First-principles data

| crystal | symmetry | case | experiment | functional | remark | workfunction [eV] |
|---|---|---|---|---|---|---|
| Hf6ZnSn2 | - | (10-10) thin film, about 13 Å thick (on the ordered crystal's own axes), with Pb for the outermost Sn | - | r2SCAN meta-GGA | - | 4.06 |
| Ba2Pt | - | (11-20) thin film, about 9 Å thick, with Co for the outermost Pt | - | vdW-DF3-opt2 | - | 2.41 |
| PdSn (110) surface | Pnma | 5.0 Å film | - | DFT (PBEsol) | - | 4.60 |
| SrIrZn2 (11-20) surface | R-3m | 10.7 Å film | - | r2SCAN meta-GGA | - | 3.53 |
| BaCaSb (101) surface | P4/nmm | 12.9 Å film | - | DFT-LDA | - | 2.83 |
| MnFe2Ge (110) surface | Fm-3m | 6.0 Å film | - | r2SCAN meta-GGA | doubtful | 4.54 |
| Rh3Cu (100) surface | I4/mmm | 5.6 Å film | - | HSE06 hybrid DFT | - | 4.81 |
| InAl8 (100) surface | I4/mmm | 17.6 Å film | - | DFT (PBEsol) | - | 4.12 |
| IrSn2 | Fm-3m | (311) surface, 7.7 Å film | - | WC | - | 4.56 |
| Ir2AuZn3 | P4/mmm | (110) surface, 8.7 Å film | - | optPBE-vdW | - | 5.14 |
| Sr (strontium) | Im-3m | (111) slab, 5.4 Å film | Sr (phase not stated): work function = 2.59 eV (polycrystal, not well substantiated, thermionic) | WC | - | 1.18 |
| Ag2CuIn4 (110) surface | C2/m | 4.1 Å film | - | r2SCAN+SOC | - | 4.11 |